Within r2SCAN+U, of the electrons alone, at long wavelengths, O₇TiV₂ (space group C2, no. 5) is found to have a refractive index of 2.502 and a birefringence of 0.319.
Gd₃N₁₂P₃W₂ (space group Ia3̄d, no. 230) was studied in PBEsol+U, on the structure from r2SCAN, of the electrons alone, at long wavelengths, where its refractive index equals 3.261 and its birefringence equals 0.000.
Mg₂O₈W₃ (space group P6₃mc, no. 186) was studied in r2SCAN, of the electrons alone, at long wavelengths, where its refractive index equals 2.261 and its birefringence equals 0.555.
Na2CuZrO4 (space group C2/m) was studied in HSE06, on the structure from r2SCAN+U, of the electrons alone, at long wavelengths, where its refractive index equals 1.919 and its birefringence equals 0.376.
Fe₂GdNaO₁₂Ti₄ (space group P4₂mc, no. 105) was studied in HSE06, on the structure from r2SCAN+U, of the electrons alone, at long wavelengths, where its refractive index equals 2.321 and its birefringence equals 0.073.
Within HSE06, on the structure from r2SCAN, of the electrons alone, at long wavelengths, MnTi2O5 (space group C2/c) is found to have a refractive index of 2.338 and a birefringence of 0.118.
Within HSEsol, of the electrons alone, at long wavelengths, BeLa₂O₄ (space group P2₁/c, no. 14) is found to have a refractive index of 2.070 and a birefringence of 0.056.
F₇GeHo (space group P2₁/c, no. 14) was studied in r2SCAN0, of the electrons alone, at long wavelengths, where its refractive index equals 1.446 and its birefringence equals 0.007.
AlCuF₅ (space group C2/c, no. 15) was studied in HSE06, on the structure from r2SCAN+U+rVV10, of the electrons alone, at long wavelengths, where its refractive index equals 1.459 and its birefringence equals 0.050.
BaGa₂O₄ (space group Pna2₁, no. 33) was studied in r2SCANh, of the electrons alone, at long wavelengths, where its refractive index equals 1.775 and its birefringence equals 0.014.
GdO₆RbTi₂ (space group Cmc2₁, no. 36) was studied in HSE06, of the electrons alone, at long wavelengths, where its refractive index equals 2.089 and its birefringence equals 0.125.
BiFeNaNbO₆ (space group R3, no. 146) was studied in HSE06, on the structure from r2SCAN+U, of the electrons alone, at long wavelengths, where its refractive index equals 2.261 and its birefringence equals 0.068.
Within HSE06, on the structure from r2SCAN, of the electrons alone, at long wavelengths, Gd₉O₂₈TaTi₆ (space group P1, no. 1) is found to have a refractive index of 2.164 and a birefringence of 0.044.
AsBa₂O₁₂Rb₃W₂ (space group P2₁/m, no. 11) was studied in r2SCAN0, of the electrons alone, at long wavelengths, where its refractive index equals 1.573 and its birefringence equals 0.019.
Within HSE06, on the structure from r2SCAN+U, of the electrons alone, at long wavelengths, O₅VW (space group P1̄, no. 2) is found to have a refractive index of 2.339 and a birefringence of 0.228.
Be₃Gd₂O₁₂W₂ (space group I4₁/acd, no. 142) was studied in HSE06, on the structure from r2SCAN, of the electrons alone, at long wavelengths, where its refractive index equals 2.041 and its birefringence equals 0.071.
Within r2SCAN, of the electrons alone, at long wavelengths, BiS₃Sc (space group Pnma, no. 62) is found to have a refractive index of 3.122 and a birefringence of 0.026.
Cs3ReO5 (space group P212121) was studied in r2SCAN0, of the electrons alone, at long wavelengths, where its refractive index equals 1.608 and its birefringence equals 0.048.
Within r2SCANh, of the electrons alone, at long wavelengths, Zn3Ti4Mo3O20 (space group P2/c) is found to have a refractive index of 2.343 and a birefringence of 0.203.
Within HSE06, on the structure from r2SCAN, of the electrons alone, at long wavelengths, B₃GdO₆ (space group P1̄, no. 2) is found to have a refractive index of 1.667 and a birefringence of 0.134.
Within r2SCAN, of the electrons alone, at long wavelengths, HfO₇P₂ (space group P1̄, no. 2) is found to have a refractive index of 1.657 and a birefringence of 0.004.
Within r2SCANh, of the electrons alone, at long wavelengths, Ge₃Hf₄O₁₆Rb₄ (space group P1, no. 1) is found to have a refractive index of 1.569 and a birefringence of 0.009.
Within r2SCAN+U, of the electrons alone, at long wavelengths, Ba8Sr2Mg2Ga2OsTa2W3O30 (space group Immm) is found to have a refractive index of 2.537 and a birefringence of 0.741.
Cu₂F₈Si (space group C2/m, no. 12) was studied in HSE06, on the structure from r2SCAN+U+rVV10, of the electrons alone, at long wavelengths, where its refractive index equals 1.467 and its birefringence equals 0.077.